Simulation summary

| compound | symmetry | system | method | remark | result |
|---|---|---|---|---|---|
| zirconium disilicide (ZrSi2) | #63 | boron replacing silicon, Si 4c site with nearest-neighbor Si at 2.60 Å | RPBE + defect scattering theory | not checked against measurements; may not be converged with the cell's size | isotropic average of the dilute-limit defect resistivity per at.% 2.15 μΩ cm per at.% |
| NbSi2 | P6222 | off-center Cl on Nb's site | PBEsol + defect scattering theory | not checked against measurements | isotropic average of the dilute-limit defect resistivity per at.% 69.0 μΩ cm per at.% |
| Rh2Si | #62 | substitutional O (O_Rh) in the off-centre configuration, Rh site, Wyckoff 4c, nearest neighbor Si, dNN = 2.47 Å | RPBE + defect scattering theory | not checked against measurements; another form has nearly the same energy | isotropic average of the dilute-limit defect resistivity per at.% 45.9 μΩ cm per at.% |
| Al | Fm-3m | interstitial N | RPBE + defect scattering theory | - | residual resistivity per atomic percent in the dilute limit 3.65 μΩ cm per at.% |